Calculated properties

GaCuC4N4 [P-43m, cubic] (+1.5% uniaxial strain along [111], other dimensions held) was studied in DFT-r2SCAN, where its static dielectric constant equals 3.
Within DFT-PBEsol, Fr2CdH4 [I4/mmm] (on the lattice of Fr2MgH4) is found to have a static dielectric constant of 31.